Q: What does a dielectric-dependent hybrid with spin–orbit coupling give for the junction between PbHfO3 and PbZrxHf1−xO3 (x = 0.5) grown on PbHfO3(001) (remark: this method failed a lab check: barrier for electrons)?
A: The barrier height for electrons going from the first layer to the second layer is 0.0896 eV.

Task: estimate the revTPSS result for Fe2MnGe (space group Fm-3m).
Answer: volume 11.1 Å³/atom

Task: estimate the r2SCAN+rVV10 with HSE06 band edges result for I41/a NbO2(100) on P63/mmc WSe2(0001).
Answer: barrier height for holes going from the film to the substrate -0.150 eV and barrier height for electrons going from the substrate to the film -0.0486 eV

Task: estimate the r2SCAN meta-GGA result for TaGa (space group P4/mmm).
Answer: formation energy -0.15 eV atom⁻¹

Q: What does r2SCAN+rVV10 with HSE06 band edges give for rhombohedral CaSnO3 (0001)/cubic BaO (100)?
A: The barrier height for holes going from the film to the substrate is -3.13 eV and the barrier height for electrons going from the substrate to the film is -1.55 eV.

Task: estimate the r2SCAN+rVV10 result for hexagonal Zr (10-10) grown on orthorhombic CaSO4 (001).
Answer: shortest interatomic distance across the interface 2.25 Å and interface dipole potential 0.974 eV

Task: estimate the r2SCAN+rVV10 result for Pnnm InS(100) on Cmcm Ta3N5(001).
Answer: work of interfacial separation 0.404 J/m^2, shortest interatomic distance across the interface 2.61 Å and interface dipole potential 0.380 eV

Q: What does r2SCAN+rVV10 with HSE06 band edges give for orthorhombic Ag2GeS3 (100)/orthorhombic BaB2Se6 (001)?
A: The barrier height for holes going from the film to the substrate is 0.122 eV and the barrier height for electrons going from the substrate to the film is -0.848 eV.

Task: estimate the r2SCAN+rVV10 result for tetragonal Hf2Si (101) grown on orthorhombic Zn2SnO4 (100) [spinel (110)] (remark: this method failed a lab check: work of separation).
Answer: work of interfacial separation 3.72 J/m^2

Task: estimate the r2SCAN meta-GGA result for ZrHfN2 (space group P4/mmm, no. 123).
Answer: incompressibility 273 GPa

Task: estimate the r2SCAN+rVV10 result for WSSe monolayer (S side down) in contact with TiC (100).
Answer: ideal work of separation (unrelaxed) 0.440 J/m^2, monolayer–substrate separation 3.11 Å, WF of the contact 4.67 eV and change in vacuum level upon adsorption of the 2D material -0.742 eV

Q: What does r2SCAN+rVV10 with HSE06 band edges give for triclinic HfZrO4 (001) [baddeleyite (001)]/cubic SrO (100)?
A: The barrier height for holes going from the film to the substrate is -0.505 eV and the barrier height for electrons going from the substrate to the film is 0.0881 eV.